Calculated properties

* HgCdTeSe [No. 160], temperature: 300, bands: hse06, doping: 20: Boltzmann transport at a constant relaxation time (r²SCAN's bands fitted to HSE06's, with spin-orbit coupling) maximum p-type power factor at 300 K (τ = 10 fs) 3.2 μW/(cm K²), p-type PF_max (best axis, 300 K, τ = 10 fs) 4.6 μW/(cm K²), peak σS² along the most favourable axis relative to σS² along the least favourable axis at equal p-type doping (300 K) 17.3